Computed values

According to transition-state theory on optB88-vdW//r2SCAN+rVV10, the reaction Mo(CO)6 → Mo(CO)5* + CO on (-111) facet of monoclinic HfO2 bearing 2.3 terminal and 2.3 bridging hydroxyl (OH) groups per square nanometer (1.31 nm² surface unit cell, gas-phase pressure of 10 Pa) (remark: r2SCAN+rVV10 missed its lab check on sticking probabilities; with estimated vibrations) has an Arrhenius activation energy referenced to the adsorbed state at 250 °C of 1.25 eV, a log10 of the rate constant from the adsorbed state in s⁻¹ at 250 °C of 1.3, a log10 of the rate constant of the reverse reaction in s⁻¹ at 250 °C of 3.0 and a log10 of the reactive sticking coefficient at 250 °C of -8.9.